First-principles data

1. VNbMo2O10 (P4mm): optB88-vdW calculated band gap 0.00 eV
2. Cs2SrZnBr6 (I4/m): HSE06@PBE calculated band gap 3.96 eV